Computed values

r2SCAN+rVV10 predicts that Ag2AsCl5 (space group P1, no. 1) has an As–Cl nearest-neighbor distance of 2.20 angstrom and an Ag–Cl nearest-neighbor distance of 2.50 angstrom. r2SCAN+rVV10 predicts that potassium mercury aluminum bromide (KHg2AlBr4) (space group P1, no. 1) has a computed E_g of 2.25 eV. DFT-r2SCAN gives SrCu4BiP2 (space group P4/mmm) a reflectivity for light of wavelength 450 nm of 38 %, a reflectivity for light of wavelength 550 nm of 39 %, a reflectivity for light of wavelength 633 nm of 41 % and a reflectivity for light of wavelength 650 nm of 40 %. r2SCAN+U predicts that barium tungsten oxide (BaW2O6) (space group C2/m, no. 12) has a formation energy of -2.47 eV atom⁻¹.